Computed values

amorphous Ti<sub>0.6</sub>Nb<sub>0.4</sub>O<sub>2.2</sub> in contact with 4H-SiC
functional: r²SCAN
remark: a learned potential made the glass
density ρ of the insulating film: 3.293 g cm⁻³
optical dielectric constant of the insulator: 4.030

HfN(100) (Fm-3m)/In(001) (I4/mmm) interface
functional: r2SCAN+rVV10
interface separation energy: 1.31 J m⁻²
minimum atom–atom distance between film and substrate: 2.56 angstrom
contact potential difference: -1.67 eV